Computed values

Q: What does r2SCAN+U give for NaCeO2 (space group I41/amd)?
A: The total magnetic moment per atom is 0.0 Bohr magnetons per atom.

Task: estimate the DFT-r2SCAN result for Sr3Zn8In3 (space group Immm) (remark: metallic, and in good metals electrons carry most of the heat).
Answer: B/G 1.83, vl 3.77 km/s, transverse acoustic velocity 2.12 km/s, average elastic wave velocity vm 2.36 km/s, Debye temperature θD 251 K and lower limit of lattice thermal conductivity 0.57 W m-1 K-1

Task: estimate the DFT-r2SCAN result for TaRu2P (space group Cmcm).
Answer: tantalum 5d occupation number per atom 3.9, mean energy of the filled tantalum 5d states measured from the Fermi level -2.96 eV, ruthenium 4d occupation number per atom 7.2, mean energy of the filled ruthenium 4d states measured from the Fermi level -3.13 eV, phosphorus 3p occupation number per atom 3.4 and mean energy of the filled phosphorus 3p states measured from the Fermi level -5.96 eV

Q: What does DFT-r2SCAN give for Li3ErSc2Se6 (space group C2/m)?
A: The atomic volume is 21 Å3/atom.

Q: What does r2SCAN+U give for CeIn3Cl6 (space group P21/c)?
A: The hull distance is 41 meV per atom and the mass per unit volume is 3.54 g cm⁻³.

Task: estimate the DFT-r2SCAN result for NASICON-type NaSn2(PO4)3 (space group R-3c).
Answer: atomic volume 13 Å3/atom

Q: What does r2SCAN+rVV10 give for Tl2BaNb2O7 (space group C2/m)?
A: The mean Bader effective charge QB of Tl is 0.76 e, the mean Bader effective charge QB of Ba is 1.58 e, the mean Bader effective charge QB of Nb is 2.82 e and the mean Bader effective charge QB of O is -1.25 e.

Q: What does DFT-r2SCAN give for β-hafnium molybdate (space group C2/c)?
A: The shear modulus of elasticity is 48.4 GPa, the elastic modulus (E) is 126 GPa, the Poisson's ratio ν is 0.30, the mass per unit volume is 5.83 g cm⁻³, the bulk modulus is 98.4 GPa and the elastic anisotropy index Aᵁ is 1.5.

Q: What does DFT-r2SCAN give for Pd2GaAs (space group P21/c)?
A: The electric field gradient (EFG) Vzz at gallium nuclei is -4.46 ×10²¹ V/m², the quadrupole asymmetry parameter for gallium is 0.70, the magnitude of CQ(Ga) is 18.4 MHz, the frequency of the uppermost Ga NQR line is 9.95 MHz, the electric field gradient (EFG) Vzz at arsenic nuclei is -7.42 ×10²¹ V/m² and the quadrupole asymmetry parameter for arsenic is 0.12.

Q: What does r2SCAN+U give for Li2AgNiF6 (space group P1)?
A: The distance between the nearest lithium and fluorine atoms is 1.86 Å, the distance between the nearest nickel and fluorine atoms is 1.99 Å and the distance between the nearest silver and fluorine atoms is 2.10 Å.

Task: estimate the DFT-r2SCAN result for Nd3Au6Sn5 (space group Pmmn).
Answer: mean Bader effective charge QB of Nd 1.59 e, mean Bader effective charge QB of Au -0.93 e and mean Bader effective charge QB of Sn 0.16 e

Q: What does DFT-r2SCAN give for Y3Au4Al2 (space group Amm2)?
A: The intensity reflection coefficient at 450 nm is 53 %, the intensity reflection coefficient at 550 nm is 53 %, the intensity reflection coefficient at 633 nm is 55 % and the intensity reflection coefficient at 650 nm is 55 %.